{"compound": "Zr3Rh2AuAl3", "space_group": "P-62m", "system": "(10-10) surface, 18.8 Å film", "method": "PET-MAD-S 1.6 (machine-learned potential)", "surface formation energy [J/m²]": 2.10}
{"compound": "InIrO8Sc2", "space_group": "Cmmm, no. 65", "system": "neutral O vacancy (next to 1 In and 2 Sc), 24-atom supercell", "method": "LDA", "DOS near E_F (about ±0.4 eV) [states/eV per atom]": 0.452}
{"compound": "CoHfRuSc", "space_group": "F-43m, no. 216", "system": "Rh atom occupying a Co lattice site, sublattice concentration 1/8", "method": "SevenNet-l3i5 (machine-learned potential)", "substitution energy [eV]": -1.20}
{"compound": "Al4RhSi2Sr", "space_group": "P4/mmm, no. 123", "system": "Ag atom occupying a Rh lattice site, dopant: Ag, 25%", "method": "HSE06", "DOS near E_F (about ±0.4 eV) [states/eV per atom]": 0.193}
{"compound": "Bi4Pt3Te2", "space_group": "P31m, no. 157", "method": "PET-OMat-S (machine-learned potential)", "G_VRH [GPa]": 12.02, "VRH-averaged elastic modulus E [GPa]": 31.36, "elastic tensor component C11 [GPa]": 54.35, "elastic tensor component C12 [GPa]": 17.27, "elastic tensor component C13 [GPa]": 20.64, "elastic tensor component C33 [GPa]": 27.28}
{"compound": "AsMgNi2O6", "space_group": "R3, no. 146", "system": "neutral interstitial Cu, vs. pure elements, 40 atoms/cell", "method": "r2SCAN", "remark": "doubtful", "energy of formation [eV]": 1.51}
{"compound": "(10-10)-oriented Al3RuSn2Y3 surface", "space_group": "P-62m, no. 189", "system": "t_film = 12.4 Å", "method": "HSE03", "remark": "doubtful: it includes the strain energy of another functional's geometry", "surface formation energy [J/m²]": 1.15}
{"compound": "CNNb2", "space_group": "Imm2, no. 44", "method": "SevenNet-0 (machine-learned potential)", "compression modulus [GPa]": 278}
{"compound": "MgLaCuZn", "space_group": "F-43m", "system": "(110) surface, 9.7 Å film", "method": "r²SCAN+D4+SOC", "work function [eV]": 2.94}
{"compound": "Br3F4IRb4", "space_group": "Amm2, no. 38", "method": "PBEsol", "orientationally averaged effective hole mass (harmonic average) [mₑ]": 1.872, "mixing enthalpy with respect to I4/mmm RbIF and I4/mmm RbBrF [meV/atom]": -3.822}
{"compound": "Pd5Ti3", "space_group": "P4/mmm, no. 123", "system": "Ta atom occupying a Ti lattice site (next to 9 Pd and 5 Ti), sublattice concentration 1/12", "method": "r2SCAN", "length of lattice vector a [Å]": 3.286, "unit-cell edge length c [Å]": 11.43, "average bond length at the dopant site (14 nearest neighbors) [Å]": 2.908, "relative variation of the volume per atom [%]": 0.510}
{"compound": "(110)-oriented InPt2Sc surface", "space_group": "P4/mmm, no. 123", "system": "t_film = 12.1 Å", "method": "SCAN+rVV10", "remark": "doubtful: it includes the strain energy of another functional's geometry", "surface formation energy [J/m²]": 1.18}
{"compound": "ordered ZnS0.6Se0.4", "space_group": "Imm2, no. 44", "method": "PBEsol", "mean atomic volume [Å³/atom]": 20.4}
{"compound": "PbSnSe2", "space_group": "R-3m", "system": "(11-20) surface, 8.5 Å film", "method": "PBEsol", "CBM depth below vacuum [eV]": 3.81}
{"compound": "Y2CSe", "space_group": "R-3m", "method": "PBEsol", "compression modulus [GPa]": 104}
{"compound": "(010)-oriented Au3Sb2 surface", "space_group": "Pbam, no. 55", "system": "t_film = 12.6 Å", "method": "MACE-MPA-0 (machine-learned potential)", "surface formation energy [J/m²]": 0.29}
{"compound": "(110)-oriented Al3Fe4Ta surface", "space_group": "P4/mmm, no. 123", "system": "t_film = 6.2 Å", "method": "PBEsol", "work function [eV]": 4.79}
{"compound": "In2Te5", "space_group": "C2/m", "method": "HISS", "average electron effective mass [mₑ]": 0.32}
{"compound": "Fe2Pd5Pt5", "space_group": "C2/m, no. 12", "method": "LDA", "DOS near E_F (about ±0.4 eV) [states/eV per atom]": 1.004, "spin polarization around the Fermi energy [%]": -10.73, "largest local spin magnetic moment μ_spin [μ_B]": 3.199}
{"compound": "Hg2In3Li3S8", "space_group": "P-4, no. 81", "method": "r2SCAN", "orientationally averaged effective hole mass (harmonic average) [mₑ]": 0.577, "G_VRH [GPa]": 16.59, "VRH-averaged elastic modulus E [GPa]": 44.23, "elastic tensor component C11 [GPa]": 55.02, "elastic tensor component C12 [GPa]": 35.87, "elastic tensor component C13 [GPa]": 39.37}
{"compound": "Sr3PbCu2O6", "space_group": "C2", "method": "r2SCAN", "remark": "doubtful: the cell and its end members may not have kept one structure", "mixing enthalpy with respect to Immm Sr2CuO3 and Immm Pb2CuO3 [meV/atom]": -21.95}
{"compound": "FO3PSr", "space_group": "P2_1/c, no. 14", "method": "SevenNet-0 (machine-learned potential)", "compression modulus [GPa]": 48}
{"compound": "CaSr5", "space_group": "P4/mmm, no. 123", "method": "PBEsol", "mean atomic volume [Å³/atom]": 49.3}
{"compound": "Cu3SbTe4", "space_group": "I-42m, no. 121", "system": "neutral Cu-on-Sb antisite defect, 40-atom supercell", "method": "r2SCAN", "DOS near E_F (about ±0.4 eV) [states/eV per atom]": 0.445}